Calculated properties

Ge₄SeS₃ (P1̄), substitutional Na on the Ge site, an ordered alloy, on the 2i site with 3 S neighbours at a mean 2.44 Å by DD-RSH-CAM => Na–S nearest-neighbour bond length for charge -1 2.75 Å, sodium displacement from the lattice site in the -1 charge state 0.26 Å